## BaAuSn2Ge (I4mm)
r²SCAN+SOC results
electronic density of states near the Fermi level (within about 0.4 eV): 0.251 states/eV per atom